tetragonal ordered Ag2Mg0.875Cd0.125O4 (I-4, No. 82), spin-paired calculation | DFT (r2SCAN) | volume: 11.5 Å³/atom